crystal  space group  functional  result
LiY5Mo2O12  Cm  r2SCAN+U  maximum local magnetic moment 1.00 Bohr magnetons; magnetization 0.00 T
MnCo2P2  I4/mmm  r2SCAN  maximum local magnetic moment 4.17 Bohr magnetons; magnetization 0.98 T; absolute value of the spin polarization at EF 8 %; magnetic energy difference ΔE = E_other − EFM (lowest-energy other order) 10.4 meV per magnetic atom